First-principles data

| Compound | Space group | Case | Theory | Remark | Result |
|---|---|---|---|---|---|
| Cu (copper) | Fm-3m, no. 225 | cleavage through a sheet of interstitial H in the (111) plane, hydrogen sheet concentration 2.01/nm², equivalent to 1 in every 9 primitive planar cells, neutral supercell, split at an interlayer distance of 2.06 Å | RPBE on rescaled r2SCAN geometries | not checked against measurements | Griffith work of fracture after relaxation (both fracture surfaces together) 2.03 J m⁻² |
| HfZrO4 (HZO) | Pc, no. 7 | tantalum–hydrogen defect pair (Ta_Hf–H_i), polar orthorhombic phase, Hf and Zr in alternate (001) planes, charge -1, C1 symmetry, local vibrational mode: the 2nd highest of 3 | PBEsol at r2SCAN's lattice | - | mode frequency (harmonic) 1381 1/cm |
| a-Ga-Zn-O (cation ratio Ga:Zn = 1:5) | - | Zn atom (bonded to 3 O and 1 H; to 4 O without the defect; 1.71 Å from the defect) at interstitial H (charge -1; as H on metal; nearest metals Zn at 1.6 Å, Zn at 1.7 Å, Zn at 2.5 Å, Zn at 3.0 Å and Ga at 3.0 Å) | r2SCAN | not checked against measurements; a learned potential made the glass; usually not the lowest form at this charge; includes a lasting rearrangement of the glass; without the cell's charged background, about 0.2 eV higher per unit of positive charge; with the core hole its sign may differ | initial-state ΔBE(Zn 1s) vs. the Zn mean in the defect-free film 0.47 eV; defect-induced initial-state shift in the Zn 1s binding energy of the same atom 0.30 eV |
| alpha-quartz SiO2 | P3221 | Tc on Si's site, charge +1, spin 1, about C2 symmetry, nucleus: Si with 4 O at 1.59 to 1.67 Å, 3.21 Å from the atom with the most spin, mean of 2 alike | DD-PBE0 on HSE06 geometries | the isotropic part lacks core polarization | ²⁹Si a_iso -6.18 MHz; anisotropic ²⁹Si hyperfine constant b (A∥ = a + 2b) -1.00 MHz |
| a-In–Ga–Zn–O with cation ratio In:Ga:Zn = 1:4:1 | - | O atom (of a hydroxyl; neighbours Zn at 2.01 Å (which has 4 O), In at 2.27 Å (5 O), In at 2.62 Å (7 O); H at 0.970 Å; 0.97 Å from the defect) at interstitial H (charge +1; as a hydroxyl; nearest metals Zn at 2.4 Å, In at 2.7 Å, In at 2.8 Å, Zn at 2.9 Å and Ga at 3.2 Å), 1 eV broadening, energies calibrated against the measured ZnO peak | r2SCAN with half a core hole | not checked against measurements; a learned potential made the glass | cross section at the 1st of 2 maxima in the O K-edge NEXAFS spectrum 1.30 Mb; O K-edge absorption cross section at the 2nd of 2 peaks 1.02 Mb |
| bare Ag(111) | - | ordered monolayer of the thiol C7H8S (R-SH → RS* + ½ H2, R = benzyl), 3.47 molecules per nm², 1 per cell | rev-vdW-DF2 | this kind of calculation missed its lab check; without the metal adatoms that real thiolates bind; such changes were mostly too negative | WF shift vs. uncoated substrate -0.89 eV |
| missing nitrogen atom with 2 added fluorine atoms near the GaN(0001)/HfO2 interface | - | in the GaN, 1.5 Å away from interface 1 with HfO2, gallium face (0001) | r2SCAN | one site in one model; shallow levels aren't counted; includes a wider rearrangement of the stack | sole stable charge state within the GaN band gap 1 e |
| a-Ga-Zn-O (cation ratio Ga:Zn = 1:1) | - | Zn atom (neighbours O at 1.96, 1.99 and 2.10 Å; H at 1.57 Å; nearest metal Zn at 2.59 Å; 1.57 Å from the defect) at interstitial H (charge -1; as H on metal; nearest metals Zn at 1.6 Å, Zn at 2.0 Å, Zn at 3.2 Å, Ga at 3.2 Å and Zn at 3.5 Å) | r2SCAN | not checked against measurements; a learned potential made the glass; usually not the lowest form at this charge; without the cell's charged background, about 0.2 eV higher per unit of positive charge; with the core hole its sign may differ | initial-state ΔBE(Zn 1s) vs. the Zn mean in the defect-free film 0.34 eV; defect-induced initial-state shift in the Zn 1s binding energy of the same atom 0.28 eV |
| SiH3CH3 on Si-terminated NiSi2(111) with 1.7 preadsorbed PF3 per nm² | - | slab cell with a surface area of 1.15 nm² | rev-vdW-DF2 | this method missed its lab check on clean surfaces | adsorption energy E_ads (negative = bound) -0.33 eV; change in adsorption energy relative to the clean surface (positive = weaker binding) -0.05 eV |
| Si(001)–Si4O5N2 interface | - | O atom (bonded to 2 Si at 1.63 to 1.64 Å with an angle of 135°; 2.8 Å from the defect's centre; 4.4 Å into the amorphous Si4O5N2 from the other interface) at an O vacancy (charge 0; 4.2 Å into the amorphous Si4O5N2 from the interface) in a stack | r2SCAN ΔSCF on HSE06 geometries | atoms' shifts narrowly missed their lab check; one small model of the interface | O 1s XPS peak shift toward higher binding energy from the average position inside the amorphous Si4O5N2 before the defect is introduced -0.35 eV |
| amorphous In-Zn oxide (In:Zn = 1:3) | - | O atom (bonded to 2 In and 2 Zn; 3.67 Å from the defect) at interstitial H (charge -1; as H on metal; nearest metals Zn at 1.7 Å, Zn at 1.8 Å, Zn at 2.4 Å, Zn at 3.0 Å and Zn at 3.3 Å) | HSE06 on r2SCAN geometries | such values missed their lab check; a learned potential made the glass; it may ionize in a larger cell; usually not the lowest form at this charge | ¹⁷O quadrupolar coupling constant C_Q 2.70 MHz |
| ZB gallium arsenide | - | arsenic–vacancy defect pair (AsGa–VGa), total magnetic moment 0 μB for q = -1 and 1 μB for q = -2 | r2SCAN + one-dimensional multiphonon theory with HSE06 coupling | such values missed their lab check badly, and real capture can be far faster | electron trapping cross-section at room temperature, direct multiphonon mechanism, trap charge -1 before capture 6.5e-16 cm² |
| monoclinic zirconia | - | cadmium atom occupying a zirconium lattice site (CdZr), charge -1, spin 1/2, about C1 symmetry, nucleus: O with 2 Zr at 2.10 to 2.15 Å, 1 O at 2.39 Å and 1 Cd at 2.48 Å, with the most spin | r2SCAN on HSE06 geometries | this charge is never the stable one | quadrupolar coupling constant χ of oxygen-17 -11.6 MHz; ∫(ρ↑ − ρ↓) dV over the atom's Voronoi cell 0.646 electrons |
| silicon-I | - | selenium–fluorine defect pair (Se_Si–F_i), total magnetic moment 0 μB for q = +1 and 1 μB for q = 0 | HISS | it has rearranged away from the named sites; such values missed their lab check | vertical absorption energy for exciting an electron from the defect at charge 0 to the conduction band 0.07 eV; vertical emission energy for radiative capture of a hole by the defect in charge state 0 1.35 eV; vertical photoionisation energy for hole release from charge state +1 1.38 eV |
| slab model of the orthorhombic Pca21 HfO2 (001) surface (free-standing, 6 cation layers) | - | c-axis polar slab, 1×2 periodicity, 2 × (OH⁻ on the positive, H⁺ on the negative face), 1 Y_Hf plus 1 H_i per 52 Å² cell, dopants in the top cation layer of the P− surface | r2SCAN+rVV10 | not checked against measurements | mean change on doping in the bond vectors of cation layer 1, counted from the polarization's positive face 0.00 angstrom; mean change on doping in the bond vectors of cation layer 2, counted from the polarization's positive face 0.00 angstrom; mean change on doping in the bond vectors of cation layer 3, counted from the polarization's positive face 0.02 angstrom; mean change on doping in the bond vectors of cation layer 4, counted from the polarization's positive face 0.04 angstrom; mean change on doping in the bond vectors of cation layer 5, counted from the polarization's positive face 0.16 angstrom; mean change on doping in the bond vectors of cation layer 6, counted from the polarization's positive face 0.25 angstrom |
| gaseous Sn(NH2NH)(CH3)3 | - | - | ωB97X-D3(BJ) | - | molecular dipole moment 1.36 D |
| Si–N bond cleavage by F⁻ in the silicon nitride cluster model Si(NH2)2(OH)-NHSiH3 in aqueous solution | - | 1 further explicit water, etchant at 1 mol/L, associative path | PBE0-D3(BJ)/SMD//B3LYP-D4 | this method missed its lab check; the change with temperature is unreliable; with so few waters the barrier may be far off; ωB97M-V's Si-N barriers are far below those from measured etch rates | decadic logarithm of the Eyring–Polanyi rate per bond in s⁻¹ at 80 °C with etchant at 1 mol dm⁻³ 4.7 |
| Si0.5Ge0.5(100)-(2×1) with the dangling bond of every dimer atom saturated by one Cl | - | F atom (in FN; bonded to N) of reacted NF3 (split into FN (on Ge and Si), F (on Si) and F (on Ge)), at a coverage of 0.82/nm² | PBEsol ΔSCF on r2SCAN+rVV10 geometries | not checked against measurements; one random arrangement of the alloy; other products may be lower; less sure, as electrons probably drifted into a level that the hole pulls down | F 1s core-level shift (CLS) from the line of F bound to N in gas-phase NF3 -3.89 eV |
| gaseous B(OH)3 | - | name: trihydroxyborane | binary-encounter-Bethe (BEB) theory on G0W0 levels//ωB97X-D3(BJ) | not checked against measurements | σ_ion (total, electron impact, 200 eV) 6.35 Å²; σ_ion (total, electron impact, 500 eV) 3.98 Å²; σ_ion (total, electron impact, 1000 eV) 2.48 Å² |
| monoclinic HfO2 | P21/c | W on Hf's site next to Y on Hf's site, charge -1, spin 1, about C1 symmetry, nucleus: W with 7 O at 1.99 to 2.19 Å, part of the defect and with the most spin | HSE06 | transition-metal guests' couplings missed their lab check; much of the isotropic part may be the PAW potential's error; the PAW potential made test molecules' isotropic parts too large; the orbital term is left out, and may be large; the isotropic part lacks core polarization; in a test radical the isotropic part was over 25% off the all-electron value | ¹⁸³W hyperfine tensor principal value of smallest magnitude -159 MHz; ¹⁸³W A-tensor principal component with the second-largest absolute value -179 MHz; tungsten-183 hyperfine interaction tensor eigenvalue of greatest magnitude -199 MHz |
| luzonite-type AlGa3As4 | - | calcium atom occupying an aluminum lattice site (CaAl), ordered alloy, chemical potentials referenced to the elemental phases | r2SCAN with HSE06 band edges | not checked against measurements | formation energy with the Fermi level at midgap 0.66 eV; defect charge state q (E_F at midgap) -1 e |
| Li at the Σ9 (114)[1-10] symmetric tilt grain boundary in bcc Mo | - | substituting on the most open Mo site, one solute atom per 0.84 nm² | r2SCAN | this method missed its lab check | ΔE_seg (bulk Mo substitutional reference, negative = exothermic segregation) -0.72 eV |
| one B atom on unsupported pristine monolayer MoS2 in the 1H phase | - | - | HSE06-D3(BJ) on r2SCAN+rVV10 geometries | r2SCAN+rVV10 missed the one such barrier measured; the top may be in a higher spin state; the top is a crossing of two spin states, not a saddle; partly strain, at r2SCAN+rVV10's lattice constant | energy of the membrane-crossing transition state relative to the separated atom and sheet -2.27 eV |
| a-InGaZnO4 (cooling rate 3 K/ps) | - | O atom (bonded to 1 In, 1 Ga and 1 Zn; 2.68 Å from the defect) at interstitial H (charge +1; as a hydroxyl; nearest metals Ga at 2.2 Å, Zn at 2.4 Å, Zn at 2.4 Å, Zn at 2.5 Å and In at 2.7 Å) | r2SCAN | such values missed their lab check; a learned potential made the glass | ¹⁷O quadrupolar coupling constant C_Q 4.70 MHz; quadrupolar asymmetry parameter η_Q 0.61 |